Task: estimate the DFT-LDA result for zinc blende boron nitride (biaxially strained by +2% in the (111) plane, cell otherwise fixed).
Answer: mean electron mass 0.39 electron masses

As measured, unstrained TiO2 (anatase, I41/amd) has an electron mass of 1 m_e (approximate).
Q: What does DFT (PBE) give for anatase TiO2 (I41/amd) (-1% biaxial strain in the (001) plane)?
A: The mean electron mass is 0.62 electron masses.

Task: estimate the revPBE result for CaZn2P2 (P-3m1).
Answer: mean electron mass 0.34 electron masses

Q: What does DFT (PBEsol) give for ScAuSi (F-43m)?
A: The mean electron mass is 0.63 electron masses.

Q: What does DFT (PBEsol) give for AlIn2P2As (I-4m2)?
A: The mean electron mass is 0.08 electron masses.

Task: estimate the DFT (PBEsol) result for KLiTe (P4/nmm).
Answer: mean electron mass 0.24 electron masses

Task: estimate the SCAN result for rock salt NaCl (at 6 GPa).
Answer: mean electron mass 0.39 electron masses

Task: estimate the DFT (PBE) result for wurtzite beryllium telluride.
Answer: mean electron mass 0.25 electron masses

Q: What does DFT (PBEsol) give for NaBr (Fm-3m) (on the lattice of NaCl)?
A: The mean electron mass is 0.29 electron masses.

Q: What does DFT (PBEsol) give for rhombohedral potassium metaniobate (at 2 GPa)?
A: The mean electron mass is 0.59 electron masses.

Q: What does DFT (PBE) give for ordered Mg0.5Zn0.5Se (P3m1) ((0001) plane strained biaxially by -0.5%)?
A: The mean electron mass is 0.13 electron masses.

Q: What does DFT (PBEsol) give for Li2CuSb (F-43m) (-2% strain applied along the [111] axis)?
A: The mean electron mass is 0.48 electron masses.

Task: estimate the MS2 result for cristobalite-type BAsO4 (I-4) (at 9 GPa).
Answer: mean electron mass 0.61 electron masses

Task: estimate the BLYP result for cubic BAs (F-43m) (-0.8% biaxial strain in the (111) plane).
Answer: mean electron mass 0.32 electron masses

Task: estimate the DFT (PBEsol) result for rock salt calcium monosulfide (Fm-3m) ((001) plane strained biaxially by +1.5%) (remark: doubtful).
Answer: mean electron mass 0.41 electron masses

Task: estimate the r2SCAN meta-GGA result for ZnMg2N2 (P-3m1).
Answer: mean electron mass 0.15 electron masses

Q: What does DFT-LDA give for CaMg2Sb2 (P-3m1) (at 1 GPa)?
A: The mean electron mass is 0.29 electron masses.

Task: estimate the DFT-LDA result for NaSbF6 (sodium antimony hexafluoride) (Fm-3m) (at 3 GPa).
Answer: mean electron mass 0.81 electron masses

Q: What does DFT (PBEsol) give for AlBN2 (Cm)?
A: The mean electron mass is 0.71 electron masses.

Task: estimate the AM05 result for antifluorite dilithium sulfide ((111) plane strained biaxially by +2.4%).
Answer: mean electron mass 0.41 electron masses

Task: estimate the optB86b-vdW result for Al2BP3 (I-4m2).
Answer: mean electron mass 0.34 electron masses

Q: What does DFT (PBEsol) give for FeSeS (P2/m) (1/1 superlattice)?
A: The mean electron mass is 1.84 electron masses.

Task: estimate the DFT (PBEsol) result for Cu2SiO3 (Cmc2_1).
Answer: mean electron mass 0.72 electron masses

As measured, InP (F-43m) has an electron mass of 0.0765 m_e (zincblende).
Task: estimate the WC result for cubic indium monophosphide (F-43m).
Answer: mean electron mass 0.04 electron masses